When ordered Ga0.75Al0.25N (space group Pm, no. 6) is calculated with GGA-PBEsol, the electron effective mass is 0.21 electron masses.
We ran DFT-LDA on Cd7ZnSe8 (space group P3m1) and found that its electron effective mass is 0.04 electron masses.